1. germanium (100) surface in the 2×1 reconstruction with one hydrogen atom at each end of every dimer, etch step (*Ge)2(*GeH)Ge(OH) + H2O(g) + NH3(g) → (*Ge)2Ge(OH)2 + *GeH2 + NH3(g) (H2O breaking the Ge-Ge dimer bond, with NH3 as the proton's relay), 1.28 nm² surface cell: HSE06-D3(BJ)//r2SCAN+rVV10 with a ωB97M-V cluster correction (remark: not checked against measurements) co-adsorption energy of both molecules before reaction (negative if bound) -0.91 eV